First-principles data

When LaCu₂In₂ (P4/nmm, tetragonal) is calculated with r2SCAN+rVV10, the density is 7.75 g/cm³, the energy above competing phases is 38 meV/atom, the cohesive energy is 3.93 eV/atom and the states at Fermi level is 0.56 per eV per atom.
We ran optB86b-vdW on C₃S₂ (Cmce, orthorhombic) and found that its magnetic moment is 0.00 μB/atom.
We ran PBEsol on Mg₂TiIn₄ (Cmmm, orthorhombic) and found that its bulk modulus is 57 GPa.
We ran DD-RSH-CAM with spin-orbit coupling on MgSiAsP (I2₁2₁2₁, orthorhombic) and found that its computed band gap is 2.01 eV.
When BaRh (Cmcm) is calculated with r2SCAN+rVV10, the formation energy is -0.18 eV/atom.
When Bi₃Se₂S₂ (C2/m, monoclinic) is calculated with r2SCAN, the root-mean-square Fermi velocity is 5.17 10⁵ m/s, the plasma frequency along a is 2.04 eV, the plasma frequency along b is 4.35 eV and the plasma frequency along c is 1.61 eV.
When SrBiFeTiO₆ (R3, rhombohedral) is calculated with r2SCAN+U (remark: without scattering by spins), the lattice thermal conductivity along a at 300 K by the Boltzmann equation in r2SCAN+U is 2.82 W/(m K), the lattice thermal conductivity along b at 300 K by the Boltzmann equation in r2SCAN+U is 2.82 W/(m K), the lattice thermal conductivity along c at 300 K by the Boltzmann equation in r2SCAN+U is 2.72 W/(m K), the lattice thermal conductivity in its best direction at 300 K by the Boltzmann equation in r2SCAN+U is 2.82 W/(m K) and the mean lattice thermal conductivity with one isotope of each element at 300 K by the Boltzmann equation in r2SCAN+U is 2.79 W/(m K).
When YInTe₂ (R3̄m, rhombohedral) is calculated with r2SCAN, the Debye mean of the sound speeds is 2.09 km/s, the highest sound speed in any direction is 3.75 km/s, the lowest sound speed in any direction is 1.55 km/s, the acoustic impedance of a polycrystal is 18.2 MRayl and the least lattice thermal conductivity at 300 K by Cahill's model is 0.37 W/(m K).
When popovite (Cu₅O₂(AsO₄)₂) is calculated with Boltzmann equation in r2SCAN+U (remark: without scattering by spins), the ratio of the best direction's lattice thermal conductivity to the worst's at 300 K by the Boltzmann equation in r2SCAN+U is 2.62, the lattice thermal conductivity in its worst direction at 300 K by the Boltzmann equation in r2SCAN+U is 1.58 W/(m K), the mean lattice thermal conductivity at 300 K by the Boltzmann equation in r2SCAN+U is 2.85 W/(m K) and the mean lattice thermal conductivity in r2SCAN+U at 300 K in grains of 20 nm is 1.66 W/(m K).
We ran a learned potential, harmonic, on a structure that the potential relaxed and DFT didn't on Li₄Mn₂Ti₃V₃O₁₆ (P1, triclinic) and found that its lowest optical phonon at Γ (negative if imaginary) by a learned potential is 69 cm⁻¹, its highest phonon at Γ without the LO shift by a learned potential is 829 cm⁻¹, its lowest phonon among the waves that double the cell (negative if imaginary) by a learned potential is 46 cm⁻¹, its most imaginary phonon (negative, or 0 if there is none) by a learned potential is 0 cm⁻¹, its top of the phonon spectrum by a learned potential is 830 cm⁻¹ and its mean phonon frequency by a learned potential is 402 cm⁻¹.
We ran r2SCAN on a (210)-oriented surface of Mg₃SnO (Pm3̄m, cubic) and found that its surface energy is 0.80 J/m2.
When ThCu₃ (Cmcm, orthorhombic) is calculated with r2SCAN, the ratio of the second-greatest to the greatest of the three principal plasma energies is 0.82, the share of sunlight that a flat surface absorbs is 36 %, the transmittance of daylight through a film 10 nm thick is 25 %, the plasmonic quality −ε1/ε2 at 633 nm is 0.33, the reflectance at 633 nm is 62 % and the contrast of the reflectance between polarisations at 633 nm is 9 points.
We ran PET-MAD, anharmonic (SCPH), static frequency at 300 K, on a structure that the potential relaxed and DFT didn't on ScWC2 (R-3m) (temperature: 300) and found that its static frequency of the lowest optical mode at Γ at 300 K by SCPH in a learned potential is 133 cm⁻¹.
We ran r2SCAN on PbNb₆Te₈ (P3̄, trigonal) and found that its magnetic moment is 0.00 μB/atom.
We ran r2SCAN with the gap of HSE06, with independent particles on In₂GeS (I4̄2d, tetragonal) and found that its highest principal long-wave refractive index is 3.49 and its energy of the single oscillator that stands for its dispersion is 2.2 eV.
When the (0001) surface of hexagonal FeInO3 (P63/mmc) is calculated with r2SCAN+U (remark: may be polar), the surface energy is 1.52 J/m2.